DFT results

Crystal	System	Method	Remark	Result
Ga-Zn-O in the amorphous phase (Ga:Zn at. ratio 1:5)	Zn atom (neighbours O at 1.95, 1.96, 1.98 and 2.00 Å; nearest metal Zn at 2.75 Å; 4.33 Å from the defect) at an O vacancy (charge +1; the missing O was bonded to 1 Ga and 3 Zn; nearest metals Ga at 1.7 Å, Zn at 1.8 Å, Zn at 2.8 Å, Zn at 2.8 Å and Zn at 3.1 Å)	HSE06 on r2SCAN geometries	a learned potential made the glass; this form is never the stable one in HSE06	net s spin on the atom (in its PAW sphere) 0.003 electrons; net p spin on the atom (in its PAW sphere) 0.003 electrons; net d spin on the atom (in its PAW sphere) 0.002 electrons
InGaZnO4 (amorphous, quench rate = 3 K/ps)	H atom (neighbours Zn at 1.77 Å (which has 4 O), Ga at 2.09 Å (4 O); nearest O at 2.22 and 2.26 Å) with the most spin in its sphere at interstitial H (charge 0; as H on metal; nearest metals Zn at 1.8 Å, Ga at 2.1 Å, Ga at 2.4 Å, Ga at 2.6 Å and Ga at 3.3 Å)	r²SCAN	a learned potential made the glass; the structure isn't a minimum in HSE06; this form is never the stable one in HSE06	net s spin on the atom (in its PAW sphere) 0.249 electrons
non-crystalline In–Ga–Zn oxide with [In]:[Ga]:[Zn] = 4:2:3	In atom (neighbours O at 2.10, 2.11, 2.13, 2.24 and 2.25 Å; nearest metal Zn at 3.06 Å; 2.46 Å from the defect) at an O vacancy (charge +1; the missing O was bonded to 1 In, 1 Ga and 1 Zn; nearest metals Ga at 1.9 Å, Zn at 2.4 Å, In at 2.5 Å, Zn at 2.9 Å and In at 3.5 Å)	HSE06 on r2SCAN geometries	a learned potential made the glass; it may ionize in a larger cell; this form is never the stable one in HSE06	net s spin on the atom (in its PAW sphere) 0.005 electrons; net p spin on the atom (in its PAW sphere) 0.003 electrons; net d spin on the atom (in its PAW sphere) 0.002 electrons
non-crystalline In–Ga–Zn oxide with [In]:[Ga]:[Zn] = 3:1:1	In atom (neighbours O at 2.11, 2.12, 2.15 and 2.16 Å; nearest metal Zn at 3.28 Å; 2.1 Å from the defect) with the most spin in its sphere at an O vacancy holding one H (charge 0; as H on metal; the missing O was bonded to 3 In; nearest metals In at 2.0 Å, In at 2.1 Å, In at 2.1 Å, Ga at 3.5 Å and In at 3.8 Å)	HSE06 on r2SCAN geometries	a learned potential made the glass; it may ionize in a larger cell; this form is never the stable one in HSE06	net s spin on the atom (in its PAW sphere) 0.171 electrons; net p spin on the atom (in its PAW sphere) 0.072 electrons; net d spin on the atom (in its PAW sphere) 0.011 electrons
amorphous In-Ga-Zn oxide (In:Ga:Zn = 1:3:2)	Ga atom (neighbours O at 1.85, 1.88 and 1.89 Å; nearest metal Ga at 2.87 Å; 1.87 Å from the defect) with the most spin in its sphere at an O vacancy holding one H (charge 0; as H on metal; the missing O was bonded to 3 Ga; nearest metals Ga at 1.9 Å, Ga at 1.9 Å, Ga at 2.0 Å, Ga at 3.3 Å and Ga at 3.3 Å)	HSE06 on r2SCAN geometries	a learned potential made the glass; it may ionize in a larger cell; this form is never the stable one in HSE06	net s spin on the atom (in its PAW sphere) 0.187 electrons; net p spin on the atom (in its PAW sphere) 0.127 electrons; net d spin on the atom (in its PAW sphere) 0.003 electrons
non-crystalline In–Ga–Zn oxide with [In]:[Ga]:[Zn] = 1:1:2	O atom (neighbours Ga at 1.87 Å (which has 4 O), Zn at 1.92 Å (3 O), Zn at 2.03 Å (4 O), In at 2.52 Å (6 O); 3.32 Å from the defect) at an O vacancy (charge +1; the missing O was bonded to 2 In and 2 Zn; nearest metals Zn at 1.7 Å, In at 2.3 Å, In at 2.8 Å, Zn at 3.1 Å and Ga at 3.1 Å)	r²SCAN	a learned potential made the glass; it may ionize in a larger cell; this form is never the stable one in HSE06	net s spin on the atom (in its PAW sphere) 0.010 electrons; net p spin on the atom (in its PAW sphere) 0.070 electrons
In-Zn-O in the amorphous phase (In:Zn at. ratio 1:2)	O atom (neighbours Zn at 2.07 Å (which has 4 O), In at 2.08 Å (5 O), In at 2.11 Å (6 O), Zn at 2.21 Å (5 O); 2.52 Å from the defect) at interstitial H (charge 0; as H on metal; nearest metals Zn at 1.7 Å, Zn at 1.8 Å, Zn at 2.9 Å, In at 3.1 Å and Zn at 3.2 Å)	HSE06 on r2SCAN geometries	a learned potential made the glass; this form is never the stable one in HSE06	net s spin on the atom (in its PAW sphere) 0.005 electrons; net p spin on the atom (in its PAW sphere) 0.091 electrons
Ga-Zn-O in the amorphous phase (Ga:Zn at. ratio 1:2)	Ga atom (neighbours O at 1.81, 1.86, 1.88 and 1.91 Å; nearest metal Zn at 2.84 Å; 4.48 Å from the defect) at an O vacancy (charge +1; the missing O was bonded to 2 Ga and 1 Zn; nearest metals Ga at 1.7 Å, Zn at 1.9 Å, Zn at 2.5 Å, Ga at 3.2 Å and Zn at 3.6 Å)	HSE06 on r2SCAN geometries	a learned potential made the glass; this form is never the stable one in HSE06	net s spin on the atom (in its PAW sphere) 0.002 electrons; net p spin on the atom (in its PAW sphere) 0.002 electrons; net d spin on the atom (in its PAW sphere) 0.001 electrons
amorphous In-Ga-Zn oxide (In:Ga:Zn = 1:3:6)	Ga atom (neighbours O at 1.82, 1.88 and 1.90 Å; nearest metal Zn at 2.90 Å; 1.72 Å from the defect) with the most spin in its sphere at an O vacancy (charge +1; the missing O was bonded to 2 Ga and 1 Zn; nearest metals Ga at 1.7 Å, Ga at 1.7 Å, Zn at 2.0 Å, Zn at 3.1 Å and Zn at 3.5 Å)	LAK on r2SCAN geometries	a learned potential made the glass; this form is never the stable one in HSE06	net s spin on the atom (in its PAW sphere) 0.141 electrons; net p spin on the atom (in its PAW sphere) 0.124 electrons; net d spin on the atom (in its PAW sphere) 0.002 electrons
amorphous Ga-Zn oxide (Ga:Zn = 1:1)	H atom (neighbours Ga at 1.56 Å (which has 2 O), Ga at 1.96 Å (4 O); nearest O at 2.30 and 2.50 Å) at an O vacancy holding one H (charge 0; as H on metal; the missing O was bonded to 1 Ga and 2 Zn; nearest metals Ga at 1.6 Å, Zn at 1.7 Å, Zn at 2.3 Å, Ga at 3.2 Å and Ga at 3.4 Å)	r²SCAN	a learned potential made the glass; this form is never the stable one in HSE06	net s spin on the atom (in its PAW sphere) 0.041 electrons
In-Zn-O in the amorphous phase (In:Zn at. ratio 2:1)	In atom (neighbours O at 2.08, 2.08, 2.12, 2.14 and 2.18 Å; nearest metal Zn at 3.09 Å; 4.63 Å from the defect) at an O vacancy (charge +1; the missing O was bonded to 3 In; nearest metals In at 2.0 Å, In at 2.1 Å, In at 2.9 Å, In at 3.2 Å and In at 3.7 Å)	HSE06 on r2SCAN geometries	a learned potential made the glass; it may ionize in a larger cell; this form is never the stable one in HSE06	net s spin on the atom (in its PAW sphere) 0.004 electrons; net p spin on the atom (in its PAW sphere) 0.002 electrons; net d spin on the atom (in its PAW sphere) 0.000 electrons
Ga-Zn-O in the amorphous phase (Ga:Zn at. ratio 5:1)	Ga atom (neighbours O at 1.90, 1.90, 1.94, 1.95 and 2.00 Å; nearest metal Ga at 2.98 Å; 4.97 Å from the defect) at an O vacancy (charge +1; the missing O was bonded to 1 Ga and 2 Zn; nearest metals Ga at 1.9 Å, Zn at 2.3 Å, Zn at 2.5 Å, Ga at 3.3 Å and Ga at 3.5 Å)	LAK on r2SCAN geometries	a learned potential made the glass; this form is never the stable one in HSE06	net s spin on the atom (in its PAW sphere) 0.004 electrons; net p spin on the atom (in its PAW sphere) 0.003 electrons; net d spin on the atom (in its PAW sphere) 0.001 electrons
Ga2O3 (amorphous)	Ga atom (neighbours O at 1.84, 1.86, 1.93, 1.99 and 2.02 Å; nearest metal Ga at 2.80 Å; 3.08 Å from the defect) at interstitial H (charge 0; as unbonded H; nearest metals Ga at 2.4 Å, Ga at 2.7 Å, Ga at 2.8 Å, Ga at 2.9 Å and Ga at 3.0 Å)	r²SCAN	a learned potential made the glass; this form is never the stable one in HSE06	net s spin on the atom (in its PAW sphere) -0.001 electrons; net p spin on the atom (in its PAW sphere) -0.001 electrons; net d spin on the atom (in its PAW sphere) 0.000 electrons
non-crystalline In–Ga–Zn oxide with [In]:[Ga]:[Zn] = 5:1:6	Zn atom (neighbours O at 1.93, 1.96, 2.02 and 2.07 Å; nearest metal In at 2.86 Å; 4.72 Å from the defect) at an O vacancy holding one H (charge 0; as H on metal; the missing O was bonded to 2 In and 2 Zn; nearest metals In at 1.8 Å, In at 2.0 Å, In at 2.5 Å, Zn at 2.5 Å and Zn at 2.8 Å)	LAK on r2SCAN geometries	a learned potential made the glass; it may ionize in a larger cell; this form is never the stable one in HSE06	net s spin on the atom (in its PAW sphere) 0.003 electrons; net p spin on the atom (in its PAW sphere) 0.002 electrons; net d spin on the atom (in its PAW sphere) 0.002 electrons
Ga-Zn-O in the amorphous phase (Ga:Zn at. ratio 2:1)	H atom (neighbours Ga at 1.54 Å (which has 3 O); nearest O at 2.74 and 2.80 Å) at an O vacancy holding one H (charge 0; as H on metal; the missing O was bonded to 2 Ga and 1 Zn; nearest metals Ga at 1.8 Å, Ga at 2.1 Å, Zn at 2.4 Å, Ga at 3.6 Å and Ga at 3.6 Å)	r²SCAN	a learned potential made the glass; it may ionize in a larger cell; this form is never the stable one in HSE06	net s spin on the atom (in its PAW sphere) 0.012 electrons
In-Ga-O in the amorphous phase (In:Ga at. ratio 1:2)	H atom (neighbours In at 1.93 Å (which has 4 O), In at 2.03 Å (4 O); nearest O at 2.77 and 2.79 Å) at an O vacancy holding one H (charge 0; as H on metal; the missing O was bonded to 2 In and 1 Ga; nearest metals In at 1.8 Å, Ga at 1.9 Å, In at 2.4 Å, Ga at 3.2 Å and Ga at 3.3 Å)	HSE06 on r2SCAN geometries	a learned potential made the glass; it may ionize in a larger cell; this form is never the stable one in HSE06	net s spin on the atom (in its PAW sphere) 0.042 electrons
amorphous In-Ga oxide (In:Ga = 1:5)	In atom (neighbours O at 2.13, 2.13, 2.14, 2.20, 2.23 and 2.27 Å; nearest metal Ga at 2.99 Å; 2.83 Å from the defect) at interstitial H (charge 0; as H on metal; nearest metals Ga at 2.2 Å, In at 2.8 Å, Ga at 2.8 Å, Ga at 3.0 Å and Ga at 3.1 Å)	LAK on r2SCAN geometries	a learned potential made the glass; the structure isn't a minimum in HSE06; this form is never the stable one in HSE06	net s spin on the atom (in its PAW sphere) -0.002 electrons; net p spin on the atom (in its PAW sphere) -0.003 electrons; net d spin on the atom (in its PAW sphere) 0.000 electrons
amorphous In-Ga-Zn oxide (In:Ga:Zn = 1:4:1)	Zn atom (neighbours O at 1.92, 1.96 and 1.98 Å; H at 1.70 Å; nearest metal Ga at 2.88 Å; 1.7 Å from the defect) at an O vacancy holding one H (charge 0; as H on metal; the missing O was bonded to 1 In, 1 Ga and 1 Zn; nearest metals Ga at 1.7 Å, In at 1.8 Å, Zn at 2.1 Å, Ga at 3.5 Å and Zn at 3.6 Å)	HSE06 on r2SCAN geometries	a learned potential made the glass; it may ionize in a larger cell; this form is never the stable one in HSE06	net s spin on the atom (in its PAW sphere) 0.024 electrons; net p spin on the atom (in its PAW sphere) 0.030 electrons; net d spin on the atom (in its PAW sphere) 0.008 electrons
In2O3 (amorphous)	In atom (neighbours O at 2.17, 2.18, 2.20, 2.24 and 2.26 Å; nearest metal In at 3.17 Å; 1.98 Å from the defect) at an O vacancy (charge +1; the missing O was bonded to 3 In; nearest metals In at 1.9 Å, In at 2.0 Å, In at 2.9 Å, In at 3.6 Å and In at 3.7 Å)	HSE06 on r2SCAN geometries	a learned potential made the glass; it may ionize in a larger cell; this form is never the stable one in HSE06	net s spin on the atom (in its PAW sphere) 0.052 electrons; net p spin on the atom (in its PAW sphere) 0.033 electrons; net d spin on the atom (in its PAW sphere) 0.006 electrons
In-Ga-O in the amorphous phase (In:Ga at. ratio 2:1)	In atom (neighbours O at 2.09, 2.10, 2.10, 2.18 and 2.24 Å; nearest metal Ga at 3.06 Å; 2.33 Å from the defect) at an O vacancy (charge +1; the missing O was bonded to 3 In; nearest metals In at 1.9 Å, In at 2.1 Å, In at 2.3 Å, In at 3.4 Å and In at 3.4 Å)	LAK on r2SCAN geometries	a learned potential made the glass; this form is never the stable one in HSE06	net s spin on the atom (in its PAW sphere) 0.001 electrons; net p spin on the atom (in its PAW sphere) -0.001 electrons; net d spin on the atom (in its PAW sphere) 0.001 electrons